Computed values

r²SCAN+rVV10//rev-vdW-DF2 predicts that CH2CCHCCH_ads → CHCCHCCH_ads + H_ads on aluminum-terminated RuAl(100) (remark: not checked against measurements) has a reaction energy (each species adsorbed separately) of 0.30 eV.

RPBE//rev-vdW-DF2 predicts that the reaction W((CH3)3CN)2(N(CH3)2)2* + H* → W((CH3)3CN)2(N(CH3)2)* + HN(CH3)2* on Si-terminated tetragonal WSi2(112) (remark: this method puts whole depositions too far uphill) has a reaction energy (each species adsorbed separately) of -0.87 eV.